Simulation summary

crystal; system; method; remark; energy of the up-polarized state relative to the down-polarized state [J/m2]; V_TE at which both polarities are equally favorable in energy (first-order estimate) [V]
short-circuited Mo(110)/Hf0.5Zr0.5O2(001)/Mo(110) capacitor with a polar Pca2_1 film; 8 cation planes thick, ordered alloy, bcc Mo strained to fit the film, abrupt single-domain model, polarization counted from cubic fluorite, with V in place of all the outermost cations and 1/2 O added for each outermost cation at its top interface; r²SCAN+rVV10; not checked against measurements; -0.82; 0.76